{"formula": "hexagonal tungsten(III) chloride (WCl3)", "sg": "P63/mcm, No. 193", "xc": "r²SCAN+U+rVV10", "calculated electronic band gap [eV]": 3.75}
{"formula": "hexagonal zirconium monotelluride (ZrTe)", "sg": "P-6m2, No. 187", "case": "(11-20) slab", "xc": "r²SCAN+rVV10", "electron work function [eV]": 3.70}
{"formula": "tetragonal CoNiBe2", "sg": "I4/mmm, No. 139", "case": "(114) slab, no spin", "xc": "r²SCAN", "electron work function [eV]": 5.05}
{"formula": "orthorhombic MgMnB4", "sg": "Pbam, No. 55", "xc": "r²SCAN", "magnetic moment per atom [μB/atom]": 0.00}
{"formula": "cubic ReTeSe", "sg": "F-43m, No. 216", "xc": "HSE", "calculated direct gap E_g^dir [eV]": 1.12}
{"formula": "trigonal KZnAlAs2", "sg": "P3m1, No. 156", "case": "(01-11) slab", "xc": "r²SCAN+rVV10", "surface formation energy [J m⁻²]": 0.52}
{"formula": "SrC2O2N2", "sg": "R3c", "xc": "r²SCANh, of the electrons alone, at long wavelengths", "optical refractive index": 1.715, "birefringence": 0.286}
{"formula": "orthorhombic Li3AuZnAlAs3", "sg": "C2221, No. 20", "xc": "HSE", "calculated electronic band gap [eV]": 1.06}
{"formula": "rhombohedral V4Mn3Al", "sg": "R3m, No. 160", "xc": "r²SCAN", "enthalpy of formation [eV per atom]": -0.24}
{"formula": "tetragonal CuHg2GaTe4", "sg": "I-42m, No. 121", "case": "temperature: 300", "xc": "Boltzmann equation in r²SCAN+rVV10", "mode-averaged phonon linewidth normalized by frequency at 300 K in r2SCAN with van der Waals corrections [%]": 4.0, "fraction of the phonon thermal conductivity carried by interband tunneling at 300 K (r2SCAN BTE) [%]": 5.90}
{"formula": "monoclinic B25C6N25", "sg": "Pm, No. 6", "case": "(10-2) slab", "xc": "r²SCAN+rVV10", "remark": "may be polar", "surface formation energy [J m⁻²]": 1.17}
{"formula": "monoclinic Cs2SnTe4", "sg": "C2, No. 5", "case": "(111) slab", "xc": "r²SCAN+rVV10", "remark": "perhaps lowered by a distortion", "surface formation energy [J m⁻²]": 0.19}
{"formula": "Cs2MnAl(CN)6", "sg": "Fm-3m", "xc": "r²SCAN+rVV10", "enthalpy of formation [eV per atom]": -0.46}
{"formula": "orthorhombic TlFeO2", "sg": "Pnma, No. 62", "xc": "r²SCAN+U", "density ρ [g cm⁻³]": 7.24}
{"formula": "tetragonal barium metatantalate (BaTa2O6)", "sg": "P4/mmm, No. 123", "xc": "r²SCAN", "rigidity modulus [GPa]": 98, "modulus of elasticity [GPa]": 254}
{"formula": "rhombohedral molybdenum ditelluride (MoTe2)", "sg": "R3m, No. 160", "xc": "HSE06+D3", "magnetic moment per atom [μB/atom]": 0.00}
{"formula": "tetragonal MgZn2As2", "sg": "P42/nmc, No. 137", "xc": "r²SCAN", "mean atomic volume [A^3/atom]": 21.3}
{"formula": "hexagonal CrB2P4", "sg": "P63/mmc, No. 194", "xc": "HSE", "enthalpy of formation [eV per atom]": -0.27}
{"formula": "orthorhombic Na2NiTiO4", "sg": "Pbcm, No. 57", "case": "(100) slab", "xc": "r²SCAN+U", "surface formation energy [J m⁻²]": 1.09}
{"formula": "cubic SrCdO2", "sg": "Fd-3m, No. 227", "xc": "r²SCAN", "magnetic moment per atom [μB/atom]": 0.00}
{"formula": "rhombohedral CoNiSi4", "sg": "R-3m, No. 166", "case": "(0001) slab, no spin", "xc": "r²SCAN", "surface formation energy [J m⁻²]": 1.50}
{"formula": "tetragonal Mg4CdS5", "sg": "I-4m2, No. 119", "xc": "DD-r²SCANH with spin-orbit coupling", "minimum direct energy gap less the fundamental gap with the dielectric-dependent hybrid DD-r²SCANH [eV]": 0.00}
{"formula": "triclinic Tl4Si2Te5Se", "sg": "P-1, No. 2", "xc": "perturbation theory (r²SCAN)", "clamped-ion permittivity ε_∞ used for AMSET transport calculations": 11.5}
{"formula": "half-Heusler LiMgSb", "xc": "HSE", "calculated direct gap E_g^dir [eV]": 2.51, "calculated fundamental gap including spin–orbit effects [eV]": 1.44}